ZrO2 in Pca21, interstitial Au / r2SCAN with HSE06 band edges (remark: a lower state may be missing; the carriers may be the host's own; the guest may have taken a host atom's site) / zero phonon line (hole capture at charge -1): 2.91 eV / relaxation energy (hole capture at charge -1): 1.42 eV / emission width at 300 K (hole capture at charge -1): 0.69 eV